Computed values

Formula  Symmetry  Method  Result  measured
MgInAlS4  I-4  r2SCAN meta-GGA  calculated energy band gap 3.16 eV  -
MgPo  P63mc  r2SCAN+rVV10  mass per unit volume 5.32 g/cm^3; energy above the convex hull of competing phases -366 meV per atom; E_coh 2.86 eV/atom  MgPo (NiAs type, P63/mmc): density 6.7 g/cm³ (calculated from lattice parameters)
Cs2TiO3  Cmce  r2SCAN+U  maximum phonon frequency ω_max at the Gamma point (no NAC) 832 cm^-1; ratio of strongest-line to total infrared intensity (I_max/I_tot) 30 %; band strength A of the most intense infrared absorption 1125 km/mol per formula unit; volume-normalized sum of all IR mode intensities 27.38 km/mol per Å³  -
MgZrTe2I2  P-3m1  r2SCAN+D4  shear modulus of elasticity 13 GPa; modulus of elasticity in tension 32 GPa  -